{"formula": "a-Ga-Zn-O (Ga:Zn = 1:2) containing an O_i defect", "case": "at a site where it rests at charge 0 as a peroxide ion, with O bonded to Zn at 1.97 Å, Zn at 2.04 Å, Zn at 2.20 Å, and O bonded to Zn at 2.01 Å, Ga at 2.20 Å, Zn at 2.50 Å", "xc": "r²SCAN", "remark": "a learned potential made the glass; not checked against measurements, and a related check on crystals missed; the RPA puts such levels lower in energy; one site in one model", "(0/-2) thermodynamic transition level below the conduction band edge [eV]": 0.87}
{"formula": "F_O defect in amorphous InGaZnO4 with a low mass density of 5.24 g cm⁻³", "case": "at an O site originally bonded to Ga at 1.87 Å, In at 2.11 Å, In at 2.15 Å", "xc": "DD-PBE0", "remark": "a learned potential made the glass; not checked against measurements; one site in one model; one of its charges may have a lower form; it settled at another place or with other bonds", "(+1/-1) thermodynamic transition level below the conduction band edge [eV]": -0.29}
{"formula": "O at an interstitial site in amorphous In-Ga-Zn oxide (In:Ga:Zn = 2:1:2 at. ratio)", "case": "at a site where it rests at charge 0 as a peroxide ion, with O bonded to Zn at 1.99 Å, Zn at 2.05 Å, and O bonded to Ga at 2.10 Å, In at 2.24 Å, Zn at 2.25 Å", "xc": "HSE", "remark": "a learned potential made the glass; not checked against measurements, and a related check on crystals missed; the RPA puts such levels lower in energy; one site in one model", "(0/-2) thermodynamic transition level below the conduction band edge [eV]": 0.84}
{"formula": "oxygen vacancy (V_O) in amorphous indium zinc oxide with In:Zn = 1:2", "case": "156-atom sample no. 2", "xc": "HISS", "remark": "a learned potential made the glass; not checked against measurements; corrected for the glass's own relaxation", "energy of the conduction band minimum relative to the (+2/0) transition level, between each charge state's most favourable site [eV]": -0.11}